DFT results

r2SCAN+rVV10 on rev-vdW-DF2 geometries run on α-quartz SiO2(0001) with 9.7 geminal silanols per nm², ordered monolayer of the silanetriol C6H7F9O3Si (O-H* + R-Si(OH)3 → O-Si(OH)2R* + H2O, R = 1H,1H,2H,2H-perfluorohexyl), 3.25 molecules per nm², 2 per cell (remark: this kind of calculation missed its lab check; such changes were mostly too negative; the silanes aren't cross-linked) finished: work function change upon coating (vacuum level shift, no band bending) = 1.05 eV
GGA-PBEsol run on Si(100)-(2×1), with one OH and one H on each dimer, and every OH on the same side of the row, band of the O-H stretch of OH bonded to Si (one mode per cell) at the reacting site after the step O-H* + MoO2Cl2 → O-MoO2Cl* + HCl, 1.2 nm² cell (remark: not checked against measurements; the product may have lower forms; rough, from few k-points) finished: IR intensity per cell summed over both in-plane directions = 5.3 km/mol